formula  space group  theory  result
CaMn3Ge2  P6_3/mmc  r2SCAN  bulk modulus 59 GPa
YScCu2As4  P4mm  r2SCAN  formation energy -0.85 eV per atom
Ti4CrCo3  P4/mmm  r2SCAN  nearest neighbours (Ti–Co) 2.57 Å; nearest neighbours (Ti–Cr) 2.63 Å
GdMnCl6  C2  r2SCAN+U+rVV10  electrons per atom (filled shells, Gd 5d) 1.6; electrons per atom (filled shells, Gd 4f) 7.1; band centre from the valence band top (filled shells, Gd 4f) -3.86 eV; electrons per atom (filled shells, Mn 3d) 5.1; band centre from the valence band top (filled shells, Mn 3d) -3.97 eV; electrons per atom (filled shells, Cl 3p) 5.4